Calculated properties

With LAK on r2SCAN geometries, we obtain for a Zn atom (neighbours O at 1.96, 1.96, 2.00 and 2.00 Å; H at 1.69 Å; nearest metal Zn at 2.96 Å; 1.69 Å from the defect) at interstitial H (charge 0; as H on metal; nearest metals Zn at 1.7 Å, In at 2.1 Å, In at 2.5 Å, Zn at 2.9 Å and Zn at 3.0 Å) in amorphous In-Zn oxide (In:Zn = 1:2) (remark: a learned potential made the glass; the structure isn't a minimum in HSE06; the isotropic part lacks core polarization; this form is never the stable one in HSE06) an isotropic value of the ⁶⁷Zn hyperfine A tensor of -56.7 MHz, a ⁶⁷Zn HFC tensor principal value of least magnitude of -39.4 MHz, a principal value of A(⁶⁷Zn) with the second-largest magnitude of -53.3 MHz and a largest-magnitude principal value of the ⁶⁷Zn hyperfine tensor of -77.4 MHz.

With LAK on r2SCAN geometries, we obtain for a Zn atom (neighbours O at 1.87, 1.88 and 1.94 Å; nearest metal Ga at 2.68 Å; 2.35 Å from the defect) at an O vacancy (charge +1; the missing O was bonded to 1 In, 1 Ga and 1 Zn; nearest metals Ga at 1.6 Å, Zn at 2.4 Å, In at 3.3 Å, Zn at 3.3 Å and Zn at 3.4 Å) in a-InGaZnO4 at a low density of 5.24 g/cm³ (remark: not checked against measurements; a learned potential made the glass; the isotropic part lacks core polarization; this form is never the stable one in HSE06) an isotropic value of the ⁶⁷Zn hyperfine A tensor of -0.9 MHz, a ⁶⁷Zn HFC tensor principal value of least magnitude of -4.3 MHz, a principal value of A(⁶⁷Zn) with the second-largest magnitude of -5.2 MHz and a largest-magnitude principal value of the ⁶⁷Zn hyperfine tensor of 6.7 MHz.

Calculations on a Zn atom (neighbours O at 1.91, 1.92, 2.01 and 2.02 Å; nearest metal Ga at 2.94 Å; 3.72 Å from the defect) at an O vacancy holding one H (charge 0; as H on metal; the missing O was bonded to 2 Ga and 2 Zn; nearest metals Ga at 1.8 Å, Ga at 1.8 Å, Zn at 2.3 Å, Zn at 2.3 Å and Zn at 3.5 Å) in a-GaZnO (Ga:Zn = 1:1) with HSE06 on r2SCAN geometries (remark: not checked against measurements; a learned potential made the glass; the isotropic part lacks core polarization; this form is never the stable one in HSE06) yield an isotropic value of the ⁶⁷Zn hyperfine A tensor of 14.8 MHz, a ⁶⁷Zn HFC tensor principal value of least magnitude of 13.9 MHz, a principal value of A(⁶⁷Zn) with the second-largest magnitude of 14.2 MHz and a largest-magnitude principal value of the ⁶⁷Zn hyperfine tensor of 16.5 MHz.

With LAK on r2SCAN geometries, we obtain for a Zn atom (neighbours O at 2.03, 2.04, 2.04 and 2.27 Å; nearest metal Zn at 2.89 Å; 2.03 Å from the defect) at an O vacancy (charge +1; the missing O was bonded to 1 Ga and 3 Zn; nearest metals Zn at 1.7 Å, Zn at 2.0 Å, Zn at 2.6 Å, Ga at 2.7 Å and Ga at 3.4 Å) in amorphous In-Ga-Zn oxide (In:Ga:Zn = 1:3:6) (remark: not checked against measurements; a learned potential made the glass; the isotropic part lacks core polarization; this form is never the stable one in HSE06) an isotropic value of the ⁶⁷Zn hyperfine A tensor of 110 MHz, a ⁶⁷Zn HFC tensor principal value of least magnitude of 103 MHz, a principal value of A(⁶⁷Zn) with the second-largest magnitude of 106 MHz and a largest-magnitude principal value of the ⁶⁷Zn hyperfine tensor of 120 MHz.

With r2SCAN, we obtain for a Zn atom (neighbours O at 1.92, 1.94 and 1.99 Å; H at 1.79 Å; nearest metal Ga at 3.06 Å; 1.79 Å from the defect) at interstitial H (charge 0; as H on metal; nearest metals Zn at 1.7 Å, Zn at 1.8 Å, Ga at 2.9 Å, In at 3.0 Å and Zn at 3.1 Å) in amorphous In-Ga-Zn oxide (In:Ga:Zn = 5:1:6) (remark: a learned potential made the glass; the structure isn't a minimum in HSE06; the isotropic part lacks core polarization; this form is never the stable one in HSE06) an isotropic value of the ⁶⁷Zn hyperfine A tensor of -39.8 MHz, a ⁶⁷Zn HFC tensor principal value of least magnitude of -30.4 MHz, a principal value of A(⁶⁷Zn) with the second-largest magnitude of -36.5 MHz and a largest-magnitude principal value of the ⁶⁷Zn hyperfine tensor of -52.6 MHz.

With LAK on r2SCAN geometries, we obtain for a Zn atom (neighbours O at 1.94, 1.96, 2.00 and 2.09 Å; nearest metal Ga at 2.86 Å; 4.67 Å from the defect) at an O vacancy holding one H (charge 0; as H on metal; the missing O was bonded to 1 Ga and 3 Zn; nearest metals Ga at 1.7 Å, Zn at 2.1 Å, Zn at 2.1 Å, Zn at 2.5 Å and Ga at 3.2 Å) in a-GaZnO (Ga:Zn = 1:5) (remark: not checked against measurements; a learned potential made the glass; the isotropic part lacks core polarization; this form is never the stable one in HSE06) an isotropic value of the ⁶⁷Zn hyperfine A tensor of 5.1 MHz, a ⁶⁷Zn HFC tensor principal value of least magnitude of 4.6 MHz, a principal value of A(⁶⁷Zn) with the second-largest magnitude of 4.8 MHz and a largest-magnitude principal value of the ⁶⁷Zn hyperfine tensor of 6.0 MHz.

Calculations on a Zn atom (neighbours O at 1.96, 1.96, 2.02 and 2.06 Å; nearest metal Zn at 2.79 Å; 4.03 Å from the defect) at an O vacancy (charge +1; the missing O was bonded to 2 Ga and 1 Zn; nearest metals Zn at 1.8 Å, Ga at 1.9 Å, Ga at 2.3 Å, Zn at 2.8 Å and Ga at 3.4 Å) in a-GaZnO (Ga:Zn = 1:2) with HSE06 on r2SCAN geometries (remark: not checked against measurements; a learned potential made the glass; it may ionize in a larger cell; the isotropic part lacks core polarization; this form is never the stable one in HSE06) yield an isotropic value of the ⁶⁷Zn hyperfine A tensor of 19.8 MHz, a ⁶⁷Zn HFC tensor principal value of least magnitude of 18.7 MHz, a principal value of A(⁶⁷Zn) with the second-largest magnitude of 19.5 MHz and a largest-magnitude principal value of the ⁶⁷Zn hyperfine tensor of 21.3 MHz.

Calculations on a Zn atom (neighbours O at 1.87, 1.88 and 1.91 Å; nearest metal Zn at 2.89 Å; 2.07 Å from the defect) at an O vacancy (charge +1; the missing O was bonded to 1 Ga and 2 Zn; nearest metals Ga at 1.9 Å, Zn at 2.1 Å, Zn at 2.5 Å, Zn at 3.2 Å and Ga at 3.3 Å) in amorphous In-Ga-Zn oxide (In:Ga:Zn = 1:1:2) with LAK on r2SCAN geometries (remark: not checked against measurements; a learned potential made the glass; the isotropic part lacks core polarization; this form is never the stable one in HSE06) yield an isotropic value of the ⁶⁷Zn hyperfine A tensor of 14.9 MHz, a ⁶⁷Zn HFC tensor principal value of least magnitude of 10.0 MHz, a principal value of A(⁶⁷Zn) with the second-largest magnitude of 11.0 MHz and a largest-magnitude principal value of the ⁶⁷Zn hyperfine tensor of 23.7 MHz.

With LAK on r2SCAN geometries, we obtain for a Zn atom (neighbours O at 1.88, 1.97, 2.03 and 2.17 Å; H at 1.83 Å; nearest metal Zn at 2.84 Å; 1.83 Å from the defect) at interstitial H (charge 0; as H on metal; nearest metals Zn at 1.8 Å, Zn at 2.1 Å, Ga at 2.4 Å, Zn at 2.4 Å and Zn at 2.9 Å) in amorphous phase of In-Ga-Zn-O with 1:1:4 cation stoichiometry (remark: a learned potential made the glass; the isotropic part lacks core polarization; this form is never the stable one in HSE06) an isotropic value of the ⁶⁷Zn hyperfine A tensor of -40.6 MHz, a ⁶⁷Zn HFC tensor principal value of least magnitude of -26.1 MHz, a principal value of A(⁶⁷Zn) with the second-largest magnitude of -41.0 MHz and a largest-magnitude principal value of the ⁶⁷Zn hyperfine tensor of -54.7 MHz.

With LAK on r2SCAN geometries, we obtain for a Zn atom (neighbours O at 1.96, 2.02, 2.07 and 2.29 Å; H at 1.72 Å; nearest metal Zn at 2.75 Å; 1.72 Å from the defect) at an O vacancy holding two H (charge +1; as two H on metals; the missing O was bonded to 4 Zn; nearest metals Zn at 1.8 Å, Zn at 1.9 Å, Zn at 2.3 Å, Zn at 2.4 Å and Zn at 3.1 Å) in a-InZnO (In:Zn = 1:5) (remark: a learned potential made the glass; the structure isn't a minimum in HSE06; the isotropic part lacks core polarization; this form is never the stable one in HSE06) an isotropic value of the ⁶⁷Zn hyperfine A tensor of -36.6 MHz, a ⁶⁷Zn HFC tensor principal value of least magnitude of -25.2 MHz, a principal value of A(⁶⁷Zn) with the second-largest magnitude of -32.0 MHz and a largest-magnitude principal value of the ⁶⁷Zn hyperfine tensor of -52.7 MHz.

With HSE06 on r2SCAN geometries, we obtain for a Zn atom (neighbours O at 1.92, 1.93, 1.96 and 2.08 Å; nearest metal Zn at 2.78 Å; 3.02 Å from the defect) at interstitial H (charge 0; as H on metal; nearest metals In at 2.2 Å, Ga at 2.7 Å, Ga at 2.9 Å, Zn at 3.0 Å and Zn at 3.0 Å) in amorphous phase of In-Ga-Zn-O with 1:3:2 cation stoichiometry (remark: a learned potential made the glass; the isotropic part lacks core polarization; this form is never the stable one in HSE06) an isotropic value of the ⁶⁷Zn hyperfine A tensor of -4.3 MHz, a ⁶⁷Zn HFC tensor principal value of least magnitude of -4.1 MHz, a principal value of A(⁶⁷Zn) with the second-largest magnitude of -4.3 MHz and a largest-magnitude principal value of the ⁶⁷Zn hyperfine tensor of -4.4 MHz.

Calculations on a Zn atom (neighbours O at 1.94, 2.00 and 2.00 Å; nearest metal Zn at 2.84 Å; 1.94 Å from the defect) with the most spin in its sphere at an O vacancy (charge +1; the missing O was bonded to 1 In and 3 Zn; nearest metals Zn at 1.9 Å, Zn at 2.0 Å, Zn at 2.1 Å, In at 2.2 Å and Zn at 3.1 Å) in a-InZnO (In:Zn = 1:3) with HSE06 on r2SCAN geometries (remark: not checked against measurements; a learned potential made the glass; it may ionize in a larger cell; the isotropic part lacks core polarization; this form is never the stable one in HSE06) yield an isotropic value of the ⁶⁷Zn hyperfine A tensor of 271 MHz, a ⁶⁷Zn HFC tensor principal value of least magnitude of 261 MHz, a principal value of A(⁶⁷Zn) with the second-largest magnitude of 262 MHz and a largest-magnitude principal value of the ⁶⁷Zn hyperfine tensor of 290 MHz.